{"compound": "TiSi2O6", "space_group": "C222, #21", "method": "GGA-PBE", "hole effective mass (harmonic mean over directions) [m0]": 2.060}
{"compound": "SnGeSi8C10", "space_group": "Pm", "method": "GGA-PBEsol", "hole effective mass (harmonic mean over directions) [m0]": 0.604}
{"compound": "SnSi2O6", "space_group": "C222", "method": "r²SCAN", "remark": "doubtful", "hole effective mass (harmonic mean over directions) [m0]": 1.941}
{"compound": "ordered InGa0.5Al0.5S3", "space_group": "P-6m2, #187", "method": "GGA-PBEsol", "hole effective mass (harmonic mean over directions) [m0]": 0.800, "VRH shear modulus G [GPa]": 30.09, "isotropic Young's modulus in the Voigt–Reuss–Hill (VRH) scheme [GPa]": 80.51, "elastic stiffness coefficient c11 [GPa]": 117.0, "elastic stiffness coefficient c12 [GPa]": 82.70}
{"compound": "WMoO6", "space_group": "Cmm2", "system": "+1.5% uniaxial strain along [001]", "method": "r²SCAN", "remark": "doubtful", "hole effective mass (harmonic mean over directions) [m0]": 1.597}
{"compound": "Re2Se4Cl5", "space_group": "P1, #1", "method": "rev-vdW-DF2", "remark": "doubtful", "hole effective mass (harmonic mean over directions) [m0]": 3.155}
{"compound": "Li4TiO4 (lithium orthotitanate)", "space_group": "Cmcm, #63", "system": "ε = +1% along [001], all other strain components zero", "method": "PBE+U", "remark": "doubtful", "hole effective mass (harmonic mean over directions) [m0]": 2.071}
{"compound": "thortveitite-type zinc pyrovanadate", "system": "(010) in-plane biaxial strain of +3%, no out-of-plane cell relaxation", "method": "AM05+U", "hole effective mass (harmonic mean over directions) [m0]": 1.636}
{"compound": "ordered Sn0.5Si0.5O2", "space_group": "C2, #5", "system": "under 4.5 GPa", "method": "PBEsol+D3(BJ)", "remark": "doubtful", "hole effective mass (harmonic mean over directions) [m0]": 5.651}
{"compound": "NaLiNb2O6", "space_group": "R3", "system": "+1.5% biaxial strain in the (0001) plane", "method": "GGA-PBE", "remark": "doubtful", "hole effective mass (harmonic mean over directions) [m0]": 2.984}
{"compound": "ordered In0.125Ga0.75Al0.125N", "space_group": "Cm, #8", "system": "uniaxial strain ∥ [100]: +1.5%", "method": "LAK", "hole effective mass (harmonic mean over directions) [m0]": 0.662}
{"compound": "ordered Zr0.25Ti0.75O2", "space_group": "Cm, #8", "system": "under biaxial strain of +2% in the (010) plane", "method": "GGA-PBEsol", "hole effective mass (harmonic mean over directions) [m0]": 2.707, "strain energy [meV atom⁻¹]": 7.690, "average in-plane normal stress (+ tensile, − compressive) [GPa]": 4.931}